Calculated properties

CuBe₂GaTe₄ (space group No. 82) was studied in r²SCAN, where its net magnetic moment equals 0.00 μB/atom.
Dy₂MgTiO₆ (space group No. 14) was studied in PBE0 (remark: 4f moments left out), where its net magnetic moment equals 0.00 μB/atom.
Within r²SCAN, ordered Sr₀.₂Ca₀.₈O (space group No. 87) is found to have a net magnetic moment of 0.00 μB/atom.
Within r²SCAN, Ca₄Ni₃C₅ (space group No. 12) is found to have a net magnetic moment of 0.00 μB/atom.
TiMn₂Ga₅ (space group No. 139) was studied in r²SCAN, where its net magnetic moment equals 0.75 μB/atom.
Ba₃Ga₄O₉ (space group No. 2) was studied in PBE0, where its net magnetic moment equals 0.00 μB/atom.
TiCoGa₅ (space group No. 123) was studied in r²SCAN, where its net magnetic moment equals 0.00 μB/atom.
Cd₅In₂Te₈ (space group No. 119) was studied in r²SCAN, where its net magnetic moment equals 0.00 μB/atom.
Ba₂Sn₃S₈ (space group No. 12) was studied in r2SCAN+rVV10, where its net magnetic moment equals 0.00 μB/atom.
Within r²SCAN, Ti₂NbSi₂ (space group No. 127) is found to have a net magnetic moment of 0.00 μB/atom.
NaCl-type tin monosulfide was studied in r2SCAN+rVV10, where its net magnetic moment equals 0.00 μB/atom.
MnFeP2 (space group Pmc21) was studied in r2SCAN+rVV10, where its net magnetic moment equals 0.00 μB/atom.